Calculated properties

At the r²SCAN with spin–orbit coupling level, Rb2KCaF5 (P4/mmm) shows a valence spin splitting of 0.00 meV, a valence spin splitting coefficient α of 0.00 eV Å, a conduction spin splitting of 0.00 meV and a conduction spin splitting coefficient α of 0.00 eV Å.